First-principles data

| formula | symmetry | method | computed E<sub>g</sub> [eV] |
|---|---|---|---|
| Zr<sub>3</sub>Se<sub>2</sub>Te<sub>4</sub> | P-3m1 | HSE06+D3(BJ) | 0.00 |
| K<sub>3</sub>PbSe<sub>3</sub> | C2/m | PBEsol0 | 1.90 |